1. HfSb (P213): PBEsol compression modulus 121 GPa
2. NiCd3 (Pm-3m): PET-OMat-S (machine-learned potential) compression modulus 91 GPa
3. Zn5STe4 (Imm2): PBEsol compression modulus 54 GPa
4. Ca3Cu2Hg2P4 (P-3m1): BEEF-vdW compression modulus 57 GPa
5. MgGaBSe2STe (P1): PET-MAD-S 1.6 (machine-learned potential) compression modulus 45 GPa
6. CaAl2Te4 (I422): PBEsol compression modulus 31 GPa
7. CdHg2Zn2Se5 (R3m), R3m order with 12% unlike pairs: Stillinger-Weber (force field) compression modulus 58 GPa
8. ordered ScAs0.5Sb0.5 (R-3m): MACE-MPA-0 (machine-learned potential) compression modulus 73 GPa